First-principles data

formula; symmetry; system; functional; result
Ca1 Ge2 Ni2(105) surface; #139; spin-unpolarized; r2SCAN meta-GGA; surface formation energy 1.16 J/m²
As4 Ca1 Ga2 Sn1; #121; -; r2SCAN+rVV10, from the elastic constants; "vL (polycrystal) 4.01 km/s; polycrystalline shear wave velocity vs 1.70 km/s; Debye characteristic temperature from elastic data 191 K"
Ca1 La1 Mg1 O6 Ta1; #7; -; r2SCAN meta-GGA; "modulus of elasticity in shear 84 GPa; Young's modulus E 213 GPa"
Zn2SiO4 phase III; -; -; r2SCAN+rVV10; net magnetic moment μ 0.00 μ_B/atom